Y2CuGa in Fm-3m, (110) surface, 7.4 Å film by DFT-HSE06 -> E_vac − EF 3.66 eV
Heusler ScPd2Al in Fm-3m, (110) surface, 4.5 Å film by DFT-r2SCAN -> E_vac − EF 3.67 eV